First-principles data

| Compound | Symmetry | Theory | abs(m_spin) on V (SOC) [μ_B] |
|---|---|---|---|
| triclinic potassium lead vanadium chloride (K2PbVCl6) | #2 | r2SCAN+U+rVV10 | 2.49 |